Computed values

amorphous SiO2 slab carrying 4.1 F atoms per nm² of surface, etch step (*O)SiF3 + HCl(g) → *OH + SiClF3(g) (HCl breaking the last Si-O back bond; once the site has reacted with 2 HF), Si site with initial Si-F bond lengths of 1.56, 1.57 and 1.57 Å and Si-O of 1.60 Å, cleavage of the 1.60 Å bond, 1.45 nm² surface cell; HSE06-D3(BJ)//r²SCAN+rVV10 (remark: one edge is a state of the slab's back; one patch of a glass that a learned potential made; one site of one small amorphous model; the surface is metastable, as it has a lower form); calculated electronic gap of the starting thin slab model, counting surface states 7.71 eV; slab valence band maximum (VBM) including surface states, relative to vacuum, before reaction -9.67 eV; lowest unoccupied level of the slab relative to the vacuum level before reaction -1.96 eV; calculated E_gap (thin slab, incl. surface states, TS) 7.34 eV; calculated electronic band gap of the thin slab model at the end of the step, including surface states, with any evolved gas removed 7.61 eV; vacuum-referenced energy of the slab's highest occupied state after reaction and desorption of any volatile product -9.44 eV